Simulation summary

Li2CrO2 [Immm]
functional: r2SCAN+U
V_zz at the Li nucleus: -0.159 ×10²¹ V/m²
asymmetry parameter of the electric field gradient at Li: 0.40
absolute value of eQV_zz/h at the lithium nucleus: 0.153 MHz
frequency of the uppermost Li NQR line: 0.079 MHz
V_zz at the Cr nucleus: 8.55 ×10²¹ V/m²
asymmetry parameter of the electric field gradient at Cr: 0.04